DFT-r2SCAN predicts that CrHf2CN2 (space group P-3m1, #164) has a ρ_calc of 11.29 g/cm³, an energy relative to competing phases of 57 meV/atom, an atomisation energy per atom of 6.84 eV/atom and a density of states at the Fermi energy of 0.17 per eV per atom.

DFT-r2SCAN gives Ce2AlCrO6 (space group Fm-3m, #225) an average volume per atom of 11.1 Å3/atom.